VNi2Pt2 in C2/m / r2SCAN / nearest-neighbour Ni–Ni distance 2.52 Å / distance between the nearest nickel and platinum atoms 2.57 Å / distance between the nearest vanadium and nickel atoms 2.57 Å